Calculated properties

Q: What does DD-r²SCAN give for a substitutional Al impurity at the Hf site complexed with a substitutional Ba impurity at the Hf site in monoclinic hafnium dioxide (minimum-energy configuration at every charge state) (remark: not checked against measurements)?
A: The V_rel (q = -3, EF = VBM) is 18.1 Å3, the relaxation volume at charge -3, Fermi level at the bottom of the conduction band is 14.4 Å3, the rate of change of the formation energy with equibiaxial tensile strain in (001), charge -3, Fermi level at the top of the valence band is -288 meV/% and the dE^f/dε under [100] uniaxial tension, charge state -3, EF = EV is -239 meV/%.